AlIn₄P₂Sb₃ [P1], neutral P vacancy (V_{P}) (next to 4 In), 30-atom supercell, elemental reference states; r2SCAN+SOC (remark: doubtful: it includes the strain energy of another functional's geometry); formation energy: 2.29 eV